According to DFT-HSE06, interstitial H in amorphous Ga-Zn oxide (Ga:Zn = 1:2) (mean over 3 sites with 2 Zn around the hydroxyl's O, Fermi level at the conduction band minimum, against ½H2) (remark: a learned potential made the glass; not checked against measurements) has a formation energy (charge +1) of -0.69 eV.

At the RPBE//rev-vdW-DF2 level, CHCH2CHC adsorbed on Rh(211) (remark: the same calculation in rev-vdW-DF2 missed its lab check) shows a formation energy (against CH4(g) and H2(g)) of 4.81 eV.

At the DFT-HSE06 level, F_O in amorphous In-Ga-Zn-O (In:Ga:Zn = 10:1:1) (at an O site originally bonded to In at 2.11 Å, In at 2.18 Å, In at 2.20 Å, In at 2.44 Å, Fermi level at the conduction band minimum, against ½F2 and ½O2) (remark: a learned potential made the glass; not checked against measurements; one site in one model) shows a formation energy (charge +1) of -1.70 eV.

According to HISS, an O vacancy near the interface of amorphous Al2O3 on amorphous InGaZn4O7 (0.4 Å into the amorphous Al2O3 from interface 2, at a site bonded to 2 Al + 1 In, Fermi level at the VBM of amorphous InGaZn4O7, against O2 molecules) (remark: one site in one model; a nearby site is lower; a lower state of another sort isn't counted; includes a wider rearrangement of the stack; not converged with the cell's size; an unsure charge correction; a lower structure may be missing; not checked against measurements) has a formation energy (charge +2) of -1.75 eV.

According to r2SCAN+rVV10//rev-vdW-DF2, Ti(CH3NCH2) adsorbed on C54-TiSi2(111) with Si termination (remark: the same calculation in rev-vdW-DF2 missed its lab check) has a formation energy (against Ti(s), CH4(g), NH3(g) and H2(g)) of 1.23 eV.

According to optB88-vdW//rev-vdW-DF2, Co adatom bearing a cyclic C(CHCH3)CHCHCHCH ligand on Co(0001) (remark: the same calculation in rev-vdW-DF2 missed its lab check) has a formation energy (against Co(s), CH4(g) and H2(g)) of 6.85 eV.

At the DFT-HSE06 level, chlorine interstitial defect in a-In-Ga-O, In/Ga = 1/5 (at a site where it rests at charge -1 as a chloride ion, with Cl bonded to Ga at 2.38 Å, In at 2.70 Å, Fermi level at the conduction band minimum, against ½Cl2) (remark: a learned potential made the glass; not checked against measurements; one site in one model) shows a formation energy (charge -1) of -0.59 eV.

According to optB88-vdW//rev-vdW-DF2, atomic O adsorbed on Mo(321) (remark: the same calculation in rev-vdW-DF2 missed its lab check) has a formation energy (against H2O(g) and H2(g)) of -1.89 eV.

At the DFT-r2SCAN level, interstitial Cl in a non-crystalline In-Ga-Zn mixed oxide (In:Ga:Zn = 1:1:2 by moles of metal) (at a site where it rests at charge -1 as a chloride ion, with Cl bonded to Zn at 2.29 Å, Zn at 2.46 Å, Fermi level at the conduction band minimum, against ½Cl2) (remark: a learned potential made the glass; not checked against measurements; one site in one model) shows a formation energy (charge -1) of -0.91 eV.

According to r2SCAN+rVV10//rev-vdW-DF2, CH3C(O)C(CH)CH2 adsorbed on Ru(10-11) (remark: the same calculation in rev-vdW-DF2 missed its lab check) has a formation energy (against CH4(g), H2O(g) and H2(g)) of 3.66 eV.

At the HISS level, interstitial H near the interface of SiO2 on the polar faces of GaN (3.6 Å into the amorphous SiO2 from interface 2, the N face, (000-1), of GaN against SiO2, bonded to 1 O at charge +1, bonded to 1 Ga at charge -1, Fermi level at the VBM of GaN, against H2 molecules) (remark: one site in one model; not checked against measurements) shows a formation energy (charge +1) of -3.24 eV.

At the DFT-r2SCAN level, amorphous InGaZnO4 with one O atom replaced by N (at an O site originally bonded to Ga at 1.89 Å, Zn at 1.95 Å, In at 2.12 Å, Fermi level at the conduction band minimum, against ½N2 and ½O2) (remark: a learned potential made the glass; not checked against measurements, and a related check on crystals missed; one site in one model; includes a lasting rearrangement of the glass) shows a formation energy (charge +1) of 5.54 eV.

According to r2SCAN+rVV10//rev-vdW-DF2, SiI2OCH3 adsorbed on the Si-terminated HfSi(210) surface (b < c < a) (remark: the same calculation in rev-vdW-DF2 missed its lab check) has a formation energy (against CH4(g), H2O(g), SiH4(g), HI(g) and H2(g)) of -3.51 eV.

At the RPBE on r2SCAN geometries level, niobium vacancy defect in the amorphous phase of NbN (mean over sites) (remark: not checked against measurements; a learned potential made the glass; sites were chosen for an easy hop of the host's atom) shows a formation energy (against bulk Nb) of 0.99 eV.

According to RPBE//rev-vdW-DF2, MoO(OH)Br2 adsorbed on Si-terminated tetragonal MoSi2(112) (remark: the same calculation in rev-vdW-DF2 missed its lab check; the surface itself rearranges) has a formation energy (against Mo(s), HBr(g), H2O(g) and H2(g)) of -2.51 eV.

According to HISS, F on O's site in amorphous In-Ga-Zn oxide (In:Ga:Zn = 1:3:2) (at an O site originally bonded to Ga at 1.84 Å, Zn at 1.89 Å, In at 2.16 Å, Fermi level at the conduction band minimum, against ½F2 and ½O2) (remark: a learned potential made the glass; not checked against measurements; one site in one model; may include the glass's own relaxation; the ion has left its site, so it's more like an interstitial near a neutral vacancy) has a formation energy (charge -1) of 0.11 eV.

According to optB88-vdW//rev-vdW-DF2, adsorbed IrH(CO) on Ir(111) (remark: the same calculation in rev-vdW-DF2 missed its lab check) has a formation energy (against Ir(s), CH4(g), H2O(g) and H2(g)) of 1.51 eV.

At the r2SCAN+rVV10//rev-vdW-DF2 level, CN adsorbed on Si-terminated Mo5Si3(110) (remark: the same calculation in rev-vdW-DF2 missed its lab check) shows a formation energy (against CH4(g), NH3(g) and H2(g)) of 2.22 eV.

At the RPBE//rev-vdW-DF2 level, SiOC(CH3)(CHC(CH3)(O))* on Pt(111) (remark: the same calculation in rev-vdW-DF2 missed its lab check; some starts fell apart, so it may be short-lived) shows a formation energy (against CH4(g), H2O(g), SiH4(g) and H2(g)) of 5.17 eV.

At the optB88-vdW//rev-vdW-DF2 level, SiH3SiH2SiH2 adsorbed on Co/Si-terminated CoSi(100) (remark: the same calculation in rev-vdW-DF2 missed its lab check; an adsorbate has partly split; some starts fell apart, so it may be short-lived) shows a formation energy (against SiH4(g) and H2(g)) of -2.95 eV.

According to DD-PBE0, a single water molecule incorporated molecularly or as two hydroxyl groups in amorphous indium gallium zinc oxide (In:Ga:Zn = 1:3:6) (at a site beside a void where it rests at charge 0 as two hydroxyls, with O bonded to Zn at 2.01 Å, Zn at 2.22 Å, In at 2.28 Å, and O bonded to Ga at 2.06 Å, In at 2.17 Å, In at 2.20 Å, Fermi level at the conduction band minimum, against water vapour) (remark: a learned potential made the glass; not checked against measurements, and a related check on crystals missed; without dispersion; one site in one model) has a formation energy (charge 0) of -0.77 eV.

At the RPBE//rev-vdW-DF2 level, SiF* on Si/Ti-terminated Ti5Si3(0001) (remark: the same calculation in rev-vdW-DF2 missed its lab check; its magnetic state may differ from rev-vdW-DF2's; the program warned about an electronic state) shows a formation energy (against HF(g), SiH4(g) and H2(g)) of -1.31 eV.

At the DD-PBE0 level, one H sitting in an O vacancy of amorphous In-Zn oxide having In:Zn = 1:2 (mean over sites, Fermi level at the conduction band minimum, against ½O2 and ½H2) (remark: a learned potential made the glass; not checked against measurements) shows a formation energy (charge +1) of 2.86 eV.

At the HISS level, interstitial O in a non-crystalline In-Ga-Zn mixed oxide (In:Ga:Zn = 1:2:1 by moles of metal) (at a site where it rests at charge 0 as a peroxide ion, with O bonded to Ga at 1.87 Å, Zn at 2.22 Å, and O bonded to Zn at 1.96 Å, In at 2.15 Å, Fermi level at the conduction band minimum, against ½O2) (remark: a learned potential made the glass; not checked against measurements, and a related check on crystals missed; a single hole may be bound too weakly; one site in one model) shows a formation energy (charge -1) of 0.48 eV.

According to DFT-HSE06, V_O near the a-Al2O3/a-InGa3Zn2O8 interface (5.2 Å into the amorphous Al2O3 from interface 1, at a site bonded to 4 Al, Fermi level at the VBM of amorphous InGa3Zn2O8, against O2 molecules) (remark: one site in one model; not checked against measurements) has a formation energy (charge +1) of 2.85 eV and a formation energy (charge 0) of 6.47 eV.

According to rev-vdW-DF2, NiI adsorbed on Ni-terminated δ-Ni2Si(100) (axes b < a < c) (remark: this method missed its lab check) has a formation energy (against Ni(s), HI(g) and H2(g)) of -2.14 eV.

At the DFT-HSE06 level, interstitial O in amorphous In-Ga-Zn oxide (In:Ga:Zn = 4:2:3) (at a site where it rests at charge 0 as a peroxide ion, with O bonded to Ga at 1.96 Å, Zn at 2.07 Å, and O bonded to Zn at 2.19 Å, In at 2.29 Å, In at 2.37 Å, Fermi level at the conduction band minimum, against ½O2) (remark: a learned potential made the glass; not checked against measurements, and a related check on crystals missed; a single hole may be bound too weakly; one site in one model) shows a formation energy (charge -1) of 1.02 eV.

According to RPBE//rev-vdW-DF2, Cu(CH3CH(CH2)NC(CH3)NCH(CH3)CH3) adsorbed on Al-terminated θ-CuAl2(001) (remark: the same calculation in rev-vdW-DF2 missed its lab check) has a formation energy (against Cu(s), CH4(g), NH3(g) and H2(g)) of 8.32 eV.

According to optB88-vdW//rev-vdW-DF2, cyclo[CH2CH2CH2CH2CH] adsorbed on Co/Si-terminated CoSi2(110) (remark: the same calculation in rev-vdW-DF2 missed its lab check) has a formation energy (against CH4(g) and H2(g)) of 3.21 eV.

According to HISS, an O vacancy near the interface of SiO2 on Si0.5Ge0.5(001) strained to Si (0.7 Å into the amorphous SiO2 from interface 2, at a site bonded to 2 Si, Fermi level at the VBM of Si0.5Ge0.5, against O2 molecules) (remark: one site in one model; includes a wider rearrangement of the stack; the carrier is trapped on other atoms nearby; not converged with the cell's size; not checked against measurements) has a formation energy (charge -2) of 9.93 eV.

At the RPBE//rev-vdW-DF2 level, Ta(cyclo[CCHCHCHCH]) adsorbed on Si-terminated TaSi2(10-12) (remark: the same calculation in rev-vdW-DF2 missed its lab check) shows a formation energy (against Ta(s), CH4(g) and H2(g)) of 5.34 eV.

According to RPBE//rev-vdW-DF2, CH3C(CH)NCHCHN* on Al/Ni-terminated NiAl(110) (remark: the same calculation in rev-vdW-DF2 missed its lab check) has a formation energy (against CH4(g), NH3(g) and H2(g)) of 7.96 eV.